{"formula": "Zr3Sn", "sg": "#221", "xc": "r²SCAN", "mean Bader basin volume (Zr) [Å³]": 19.6, "mean Bader basin volume (Sn) [Å³]": 30.5}
{"formula": "Mn8O13F3", "sg": "#6", "xc": "r2SCAN+U", "mean Bader basin volume (Mn) [Å³]": 7.1, "mean Bader basin volume (O) [Å³]": 11.5, "mean Bader basin volume (F) [Å³]": 11.4}
{"formula": "GdBe2B4O8(BO3)", "sg": "#33", "xc": "r²SCAN", "mean Bader basin volume (Gd) [Å³]": 14.8, "mean Bader basin volume (Be) [Å³]": 1.3, "mean Bader basin volume (B) [Å³]": 1.5, "mean Bader basin volume (O) [Å³]": 14.7}
{"formula": "Ba2TiMoO6", "sg": "#139", "xc": "r2SCAN+U", "mean Bader basin volume (Ba) [Å³]": 20.6, "mean Bader basin volume (Ti) [Å³]": 6.9, "mean Bader basin volume (Mo) [Å³]": 10.3, "mean Bader basin volume (O) [Å³]": 12.2}